* Ga1 In3 Te4 (Pmmm), neutral vacant tellurium site (VTe) (site 3 of 3), 32-atom cell: PBEsol density of states within about 0.4 eV of the Fermi level 0.396 states/eV per atom
* 2H-NbSe2, selenium-site tellurium (TeSe), 1 in 16: r2SCAN+D3(BJ)-ATM (remark: doubtful: the cells may differ in a second way, such as a distortion that only some of them made, so their differences needn't come from the stated change) density of states within about 0.4 eV of the Fermi level 0.647 states/eV per atom
* Cr1 Ir3 (Pm-3m), chromium-site platinum (PtCr), 25% Pt: rMGGAC density of states within about 0.4 eV of the Fermi level 0.780 states/eV per atom, spin polarisation near the Fermi level 19.57 %, net spin moment of the cell 3.829 μB, largest spin moment on one atom 2.669 μB
* La3NiIn5 (P31m), neutral Ni-on-In antisite (9-fold site), 27-atom cell: TASK density of states within about 0.4 eV of the Fermi level 0.447 states/eV per atom
* C5 Ta4 Ti1 (R-3m), carbon-site silicon (SiC) (site 2 of 3), 1 in 20: HSE12s density of states within about 0.4 eV of the Fermi level 0.254 states/eV per atom
* Cd1 Pb3 S4 (Pm-3m): HSE06 density of states within about 0.4 eV of the Fermi level 0.057 states/eV per atom
* N9 Ta8 V1 (Cc), middle pair: HSEsol density of states within about 0.4 eV of the Fermi level 0.032 states/eV per atom
* Co1 La2 N1 Ni1 (P4/mmm): r2SCAN density of states within about 0.4 eV of the Fermi level 0.614 states/eV per atom
* Pt4 S7 Se3 Sn1 (P3m1): rev-vdW-DF2 density of states within about 0.4 eV of the Fermi level 0.147 states/eV per atom
* Cr2 Nb1 W1 (P4/mmm), neutral vacant niobium site (VNb), 32-atom cell: PBEsol density of states within about 0.4 eV of the Fermi level 0.861 states/eV per atom
* Pt2Al3 (P-3m1): r2SCAN-L density of states within about 0.4 eV of the Fermi level 0.195 states/eV per atom
* L12 Fe3Ga: HSE06 density of states within about 0.4 eV of the Fermi level 0.515 states/eV per atom, spin polarisation near the Fermi level -46.97 %, largest spin moment on one atom 2.929 μB [experiment: Fe3Ga (Fm-3m): ordered moment 1.5 μB (for Fe, 298 K, site A)]
* Mg2 Tl1 (P31m): r2SCAN density of states within about 0.4 eV of the Fermi level 0.334 states/eV per atom
* Ag3 Ni2 Y3 (P-62m): WC density of states within about 0.4 eV of the Fermi level 0.642 states/eV per atom
* Pd7Au3Zn2 (Fmmm): r2SCAN density of states within about 0.4 eV of the Fermi level 0.650 states/eV per atom
* Mg6 Pd1 Rh2 (P-3m1), magnesium-site tin (SnMg) (next to 3 Mg, 1 Pd and 3 Rh), 1 in 24: r2SCAN density of states within about 0.4 eV of the Fermi level 0.335 states/eV per atom